First-principles data

MACE-MPA-0 (machine-learned potential) predicts that Ni5CoCu4Bi2 (space group #8) (remark: without LO-TO splitting) has a maximum zone-center phonon frequency (no LO-TO splitting) of 239 1/cm.
PBEsol gives Gd3Pb7 (space group Cmmm) a bulk elastic modulus of 55 GPa.